hexagonal AlCaGe (#194); DFT-r2SCAN; plasma frequency: 2.42 eV; vF,rms: 5.19 ×10⁵ m/s; resistivity–mean free path product (ρλ): 48.0 ×10⁻¹⁶ Ω m²; minimum plasma frequency: 2.22 eV; ωp,max: 2.51 eV; best-axis ρλ: 41.7 ×10⁻¹⁶ Ω m²